Simulation summary

1. InAlPSb [Pmm2]: PBEsol E_f -0.2 eV/atom